First-principles data

amorphous oxide of In and Ga in the atomic ratio 1:1, O atom (bonded to 2 In and 2 Ga; 2.82 Å from the defect) at interstitial H (charge -1; as a hydroxyl; nearest metals Ga at 2.6 Å, In at 2.6 Å, In at 2.6 Å, Ga at 3.1 Å and In at 3.2 Å) / HSE06 on r²SCAN geometries (remark: such values missed their lab check; a learned potential made the glass; it may ionize in a larger cell; metals trap two of the electrons, and in HSE06 such forms are almost never as stable as charge +1; includes a lasting rearrangement of the glass) / quadrupole coupling C_Q of ¹⁷O 2.14 MHz
amorphous Ga-Zn oxide (Ga:Zn = 5:1), O atom (bonded to 3 Ga; 3.66 Å from the defect) at an O vacancy (charge +2; the missing O was bonded to 2 Ga and 1 Zn; nearest metals Ga at 1.6 Å, Ga at 2.4 Å, Zn at 2.8 Å, Ga at 3.4 Å and Ga at 3.6 Å) / LAK on r²SCAN geometries (remark: such values missed their lab check; a learned potential made the glass) / quadrupole coupling C_Q of ¹⁷O 4.45 MHz
a-InGaZnO (In:Ga:Zn = 2:3:1), O atom (bonded to 2 Ga and 1 Zn; 2.69 Å from the defect) at an O vacancy holding one H (charge -1; as H on metal; the missing O was bonded to 2 In and 1 Ga; nearest metals In at 1.6 Å, Ga at 2.4 Å, In at 2.4 Å, Ga at 2.8 Å and Zn at 3.1 Å) / r2SCAN (remark: such values missed their lab check; a learned potential made the glass; metals trap two of the electrons, and in HSE06 such forms are almost never as stable as charge +1) / quadrupole coupling C_Q of ¹⁷O 5.66 MHz / field-gradient asymmetry η 0.34
amorphous oxide of In and Zn in the atomic ratio 1:5, O atom (bonded to 2 In and 2 Zn; 3.84 Å from the defect) at an O vacancy with one H 4.0 Å away (charge -1; as H on metal; the missing O was bonded to 4 Zn; the metals nearest to the vacant site are In at 1.9 Å, Zn at 2.0 Å, Zn at 2.0 Å, Zn at 2.0 Å and In at 3.2 Å) / r2SCAN (remark: such values missed their lab check; a learned potential made the glass; it may ionize in a larger cell; metals trap two of the electrons, and in HSE06 such forms are almost never as stable as charge +1) / quadrupole coupling C_Q of ¹⁷O -2.83 MHz / field-gradient asymmetry η 0.40
a-InGaZnO (In:Ga:Zn = 1:4:1), O atom (bonded to 2 Ga and 1 Zn; 3.07 Å from the defect) at an O vacancy (charge +2; the missing O was bonded to 1 In, 2 Ga and 1 Zn; nearest metals In at 2.4 Å, Ga at 2.5 Å, Zn at 2.7 Å, Ga at 2.8 Å and Zn at 3.2 Å) / LAK on r²SCAN geometries (remark: such values missed their lab check; a learned potential made the glass; includes a lasting rearrangement of the glass) / quadrupole coupling C_Q of ¹⁷O 4.33 MHz
amorphous oxide of In and Ga in the atomic ratio 1:2, O atom (bonded to 3 In and 1 Ga; 3.24 Å from the defect) at interstitial H (charge +1; as a hydroxyl; nearest metals In at 2.5 Å, In at 2.5 Å, In at 2.7 Å, Ga at 2.7 Å and Ga at 2.7 Å) / HSE06 on r²SCAN geometries (remark: such values missed their lab check; a learned potential made the glass) / quadrupole coupling C_Q of ¹⁷O -1.83 MHz
amorphous In-Ga-Zn oxide (In:Ga:Zn = 1:1:4), O atom (neighbours Ga at 1.84 Å (which has 4 O), Zn at 2.00 Å (4 O), Zn at 2.05 Å (4 O), In at 2.37 Å (4 O); 2.57 Å from the defect) at an O vacancy with one H 3.0 Å away (charge -1; as H on metal; the missing O was bonded to 1 In and 2 Zn; the metals nearest to the vacant site are In at 1.5 Å, Zn at 1.7 Å, Zn at 2.6 Å, Ga at 3.1 Å and Zn at 3.1 Å) / HSE06 on r²SCAN geometries (remark: such values missed their lab check; a learned potential made the glass; metals trap two of the electrons, and in HSE06 such forms are almost never as stable as charge +1) / quadrupole coupling C_Q of ¹⁷O -3.04 MHz / field-gradient asymmetry η 0.64
a-InGaZnO (In:Ga:Zn = 3:2:1), O atom (bonded to 1 In, 1 Ga and 1 Zn; 2.61 Å from the defect) at an O vacancy (charge +2; the missing O was bonded to 1 In, 2 Ga and 1 Zn; nearest metals In at 2.3 Å, Zn at 2.4 Å, Ga at 2.6 Å, Ga at 2.7 Å and Ga at 3.1 Å) / HSE06 on r²SCAN geometries (remark: such values missed their lab check; a learned potential made the glass) / quadrupole coupling C_Q of ¹⁷O 2.89 MHz
amorphous oxide of Ga and Zn in the atomic ratio 1:5, O atom (bonded to 1 Ga and 3 Zn at 1.85 to 2.33 Å), pristine structure from quench run 7 / HSE06 on r²SCAN geometries (remark: such values missed their lab check; a learned potential made the glass) / quadrupole coupling C_Q of ¹⁷O -3.58 MHz
a-InGaZnO (In:Ga:Zn = 2:1:2), O atom (bonded to 3 In and 1 Ga at 1.89 to 2.35 Å), pristine structure from quench run 5 / r2SCAN (remark: such values missed their lab check; a learned potential made the glass) / quadrupole coupling C_Q of ¹⁷O 2.96 MHz / field-gradient asymmetry η 0.52
a-InGaZnO (In:Ga:Zn = 2:1:1), O atom (bonded to 1 In, 1 Ga and 2 Zn; 3.04 Å from the defect) at an O vacancy (charge 0; the missing O was bonded to 3 In and 1 Zn; nearest metals In at 1.8 Å, Zn at 2.1 Å, In at 2.3 Å, In at 2.3 Å and Ga at 3.3 Å) / HSE06 on r²SCAN geometries (remark: such values missed their lab check; a learned potential made the glass) / quadrupole coupling C_Q of ¹⁷O 4.56 MHz
amorphous oxide of In and Ga in the atomic ratio 2:1, O atom (bonded to 2 In and 1 Ga at 1.86 to 2.17 Å), pristine structure from quench run 3 / r2SCAN (remark: such values missed their lab check; a learned potential made the glass) / quadrupole coupling C_Q of ¹⁷O -4.41 MHz / field-gradient asymmetry η 0.84
amorphous In2O3, O atom (bonded to 3 In; 3.13 Å from the defect) at interstitial H (charge +1; as a hydroxyl; nearest metals In at 2.6 Å, In at 2.7 Å, In at 3.1 Å, In at 3.3 Å and In at 3.4 Å) / r2SCAN (remark: such values missed their lab check; a learned potential made the glass; includes a lasting rearrangement of the glass) / quadrupole coupling C_Q of ¹⁷O 3.74 MHz / field-gradient asymmetry η 0.65
amorphous In-Zn oxide (In:Zn = 2:1), O atom (bonded to 2 In and 1 Zn at 1.88 to 2.13 Å), defect-free, quenched sample 6 / HSE06 on r²SCAN geometries (remark: such values missed their lab check; a learned potential made the glass) / quadrupole coupling C_Q of ¹⁷O 6.00 MHz
amorphous oxide of In and Zn in the atomic ratio 1:1, O atom (bonded to 1 In and 3 Zn; 3.22 Å from the defect) at an O vacancy (charge 0; the missing O was bonded to 2 In and 2 Zn; nearest metals Zn at 1.7 Å, In at 1.8 Å, In at 2.1 Å, Zn at 2.3 Å and Zn at 3.0 Å) / LAK on r²SCAN geometries (remark: such values missed their lab check; a learned potential made the glass) / quadrupole coupling C_Q of ¹⁷O 2.39 MHz
amorphous oxide of In and Zn in the atomic ratio 1:2, O atom (bonded to 2 In and 2 Zn; 3.84 Å from the defect) at interstitial H (charge +1; as a hydroxyl; nearest metals In at 2.5 Å, In at 2.5 Å, In at 2.6 Å, In at 2.7 Å and In at 3.5 Å) / r2SCAN (remark: such values missed their lab check; a learned potential made the glass; includes a lasting rearrangement of the glass) / quadrupole coupling C_Q of ¹⁷O 2.15 MHz / field-gradient asymmetry η 0.49
a-InGaZnO (In:Ga:Zn = 1:1:2), O atom (bonded to 2 In and 1 Ga at 1.86 to 2.11 Å), pristine structure from quench run 7 / r2SCAN (remark: such values missed their lab check; a learned potential made the glass) / quadrupole coupling C_Q of ¹⁷O 4.52 MHz / field-gradient asymmetry η 0.26
amorphous Ga2O3, O atom (bonded to 3 Ga at 1.82 to 2.00 Å) (the 3rd highest in coupling of 3 such), defect-free, quenched sample 8 / r2SCAN (remark: such values missed their lab check; a learned potential made the glass) / quadrupole coupling C_Q of ¹⁷O 4.68 MHz / field-gradient asymmetry η 0.56
amorphous oxide of Ga and Zn in the atomic ratio 1:1, O atom (bonded to 1 Ga and 2 Zn at 1.82 to 1.93 Å), pristine structure from quench run 6 / r2SCAN (remark: such values missed their lab check; a learned potential made the glass) / quadrupole coupling C_Q of ¹⁷O 4.95 MHz / field-gradient asymmetry η 0.82
a-InGaZnO (In:Ga:Zn = 4:1:1), O atom (bonded to 3 In; 3.13 Å from the defect) at interstitial H (charge -1; as H on metal; nearest metals Ga at 1.6 Å, In at 2.8 Å, In at 3.1 Å, In at 3.3 Å and Ga at 3.3 Å) / HSE06 on r²SCAN geometries (remark: such values missed their lab check; a learned potential made the glass; usually not the lowest form at this charge; the sign means little, as η is near 1) / quadrupole coupling C_Q of ¹⁷O 5.52 MHz
amorphous oxide of In and Zn in the atomic ratio 5:1, O atom (bonded to 4 In at 2.03 to 2.28 Å), pristine structure from quench run 5 / HSE06 on r²SCAN geometries (remark: such values missed their lab check; a learned potential made the glass) / quadrupole coupling C_Q of ¹⁷O -3.58 MHz
amorphous Ga-Zn oxide (Ga:Zn = 2:1), O atom (bonded to 3 Ga at 1.88 to 1.91 Å), defect-free, quenched sample 8 / HSE06 on r²SCAN geometries (remark: such values missed their lab check; a learned potential made the glass) / quadrupole coupling C_Q of ¹⁷O 5.46 MHz
amorphous In-Ga oxide (In:Ga = 1:5), O atom (bonded to 1 In and 2 Ga at 1.81 to 2.12 Å), defect-free, quenched sample 7 / HSE06 on r²SCAN geometries (remark: such values missed their lab check; a learned potential made the glass) / quadrupole coupling C_Q of ¹⁷O 5.35 MHz
a-InGaZnO (In:Ga:Zn = 1:3:2), O atom (bonded to 1 In and 3 Zn; 2.86 Å from the defect) at an O vacancy holding one H (charge +1; as H on metal; the missing O was bonded to 1 Ga and 3 Zn; nearest metals Zn at 1.9 Å, Zn at 1.9 Å, Ga at 2.4 Å, Zn at 3.0 Å and Ga at 3.4 Å) / HSE06 on r²SCAN geometries (remark: such values missed their lab check; a learned potential made the glass) / quadrupole coupling C_Q of ¹⁷O 3.11 MHz